With hybrid DFT (HSE06), we obtain for ZrAg2Te3 (P21/m) a computed bandgap in the monolayer limit of 0.75 eV.
Calculations on Cr2PtTe6 (P-31m) with r2SCAN+rVV10 yield a computed bandgap in the monolayer limit of 0.00 eV.
With hybrid DFT (HSE06), we obtain for SnInS2Br (P21/m) a computed bandgap in the monolayer limit of 2.51 eV.
Calculations on PtMnSe4 (P2/m) with hybrid DFT (HSE06) yield a computed bandgap in the monolayer limit of 0.85 eV.